Computed values

1. AlMo$_2$Nb [P4/mmm]: r²SCAN+SOC E$_f$ -0.09 eV atom⁻¹
2. Y2N [P63mc]: LAK density of states within about 0.4 eV of the Fermi energy 0.710 states/eV per atom
3. BaCaSeTe [P2$_1$/m]: PBEsol average volume per atom 33.0 A^3/atom
4. MgO$_2$Zn [P4/mmm], m/n superlattice, m = 1, n = 1: PBEsol average volume per atom 9.5 A^3/atom
5. BiInSe$_2$ [R-3m]: N12 modulus of rigidity (Hill average) 20.77 GPa, polycrystalline Young's modulus (Hill) 52.31 GPa, elastic stiffness c11 71.96 GPa, elastic stiffness c12 20.78 GPa, elastic stiffness c13 26.02 GPa, elastic stiffness c33 43.65 GPa
6. AgAuCa$_4$N$_2$ [C2/m], m/n superlattice, m = 2, n = 2: SG4 E$_f$ -0.65 eV atom⁻¹
7. AgTi$_2$Zr$_2$ [Cmmm], m/n superlattice, m = 1, n = 1: PBEsol density of states within about 0.4 eV of the Fermi energy 1.104 states/eV per atom
8. TiCo2CuAlGa [Pmm2], 1 + 1 superlattice: r2SCAN calculated E$_g$ 0.00 eV
9. O1-LiS$_2$Ti: r2SCAN E$_f$ -1.65 eV atom⁻¹
10. As$_2$Ge$_4$K$_4$PSb [Cm]: r2SCAN E$_f$ -0.36 eV atom⁻¹
11. SrCaAg2AsP [P-3m1], 2 + 2 superlattice: r2SCAN E$_f$ -0.88 eV atom⁻¹
12. AgAuC$_4$Rb$_2$ [P-4m2], m/n superlattice, m = 2, n = 2: HSE06 calculated E$_g$ 3.34 eV
13. CCdHfZr [Amm2], m/n superlattice, m = 1, n = 1: r2SCAN average distance from Hf to its 2 nearest neighbors 2.262 Å
14. Hf4V [C2/m]: PBEsol+DMFT calculated E$_g$ 0.00 eV
15. AuPdTa$_5$V [Pmm2], m/n superlattice, m = 3, n = 3: r2SCAN E$_f$ -0.11 eV atom⁻¹
16. Ag$_4$BiIn [F-43m]: PET-OMAD-S (machine-learned potential) average volume per atom 20.1 A^3/atom